First-principles data

VPd3Au12 in P4/mmm, Zn substituting for Pd (site 2 of 2), 1 in 6 by DFT (r2SCAN) => substitution energy -0.10 eV